Ca3SrS in Pm-3m; PET-OMAD-S (machine-learned potential); bulk elastic modulus: 24 GPa